DFT results

With r2SCAN + spin-orbit coupling, we obtain for Hf3Co2Ir (space group Cmmm) an orbital moments (spins along c, Ir) of 0.030 μB and an orbital moments (spins along b, Ir) of 0.032 μB. With r2SCAN + spin-orbit coupling, we obtain for Co1 Pd1 Pt1 V1 (space group I4̄m2, tetragonal) an orbital moments (spins along a, Pd) of 0.008 μB and an orbital moments (spins along a, Pt) of 0.040 μB. Calculations on a Teᵢ center in Ba2 O1 Te1 (space group P4/nmm, tetragonal) with r2SCAN+rVV10 with HSE06 band edges (remark: further charges may be stable) yield a transition level above valence band (+2/+1) of 0.46 eV, a transition level above valence band (0/-2) of 2.31 eV and a transition level below conduction band (0/-2) of 0.30 eV. With DFT (r2SCAN), we obtain for Co2 Pt2 V3 (space group Cmmm, orthorhombic) a states at the Fermi level of 0.76 per eV per atom. Calculations on Nb1 O4 V1 (space group P2₁/c, monoclinic) with r2SCAN + spin-orbit coupling yield an orbital moments (spins along [1 0 −0.29], Nb) of -0.003 μB and an orbital moments (spins along [1 0 −0.29], V) of -0.036 μB. Calculations on B2 Co5 Sm2 (space group Cmcm, orthorhombic) with DFT (r2SCAN) yield an energy above hull of 68 meV/atom. Calculations on F4 Ir1 O2 Rb2 (space group C2/m, monoclinic) with DFT (r2SCAN) yield a sizes of spin moments (with spin-orbit coupling, Ir) of 0.16 μB and a sizes of spin moments (with spin-orbit coupling, O) of 0.13 μB. Calculations on the 197Au Mössbauer spectrum of Ag2 Au1 Te3 (space group Immm, orthorhombic) with DFT (r2SCAN) yield a quadrupole splitting (Au) of 0.46 mm/s, a field gradient Vzz (Au) of 4.33 ×10²¹ V/m² and a field gradient's asymmetry (Au) of 0.25.